* GeRuSiO6 in No. 1: r²SCAN maximum local moment m_max 1.23 Bohr magnetons, absolute value of the spin polarization at EF 8 %
* Mn2FeF6 in No. 136: r²SCAN maximum local moment m_max 4.19 Bohr magnetons, saturation magnetic polarisation Js 0.00 T, energy gain of the FM state over the most stable alternative spin configuration -37 meV per magnetic atom